Simulation summary

The (11-20) surface of InGaTe2 (space group R-3m) (4.2 Å film) was studied in MS2, where its calculated E_gap equals 0.4 eV.